First-principles data

* La2GeAt2 in R-3m: HSE06 calculated E_gap 0.7 eV
* Ce6ZnSi2S14 in P3: r²SCAN calculated E_gap 0.8 eV; vs lab value: Ce6ZnSi2S14 (hexagonal, P63): band gap 1.8 eV